{"compound": "gas-phase reaction [AlMe2(OAc)]2 → 2 AlMe2(OAc)", "method": "ωB97M-V//PBE0-D3(BJ)", "remark": "not checked against measurements", "Δ_rG (500 K, 1 bar) [kJ/mol]": 34, "Δ_rG (700 K, 1 bar) [kJ/mol]": -2}